| compound | symmetry | method | ΔE_f [eV per atom] | lab value |
|---|---|---|---|---|
| TiNbC2 | P6_3/mmc | r²SCAN | -0.76 | - |
| Al2ReO6 | P-31m | r²SCAN | -2.51 | - |
| UOs | Pmma | r²SCAN | -0.17 | - |
| LuVB4 | P6/mmm | r²SCAN | -0.80 | - |
| Chevrel-phase HgMo6Se8 | - | r²SCAN | -0.55 | - |
| LiPaN2 | Fm-3m | r²SCAN | -1.34 | - |
| Li3Mn6As5 | Imm2 | r²SCAN | -0.56 | - |
| RbOH·3H2O | Cm | r2SCAN+rVV10 | -1.18 | - |
| Ra2GaNbO6 | Fm-3m | r2SCANh | -2.83 | - |
| Sr2ThF8 | I4/mmm | PBE0 | -4.19 | - |
| NbWMo | Fmm2 | r²SCAN | -0.06 | - |
| Co2Al4Si | C2/m | r²SCAN | -0.34 | - |
| KCoO2 | P4_12_12 | r2SCAN+rVV10 | -1.47 | - |
| V11Ga5 | I422 | GGA-PBE | -0.11 | - |
| cesium tetrafluoromanganate(II) (Cs2MnF4) | I4/mmm | r2SCANh | -3.04 | - |
| caesium metaborate (CsBO2) | R-3c | r²SCAN | -2.43 | formation enthalpy -976.8 kJ/mol (298.15 K, solution calorimetry) |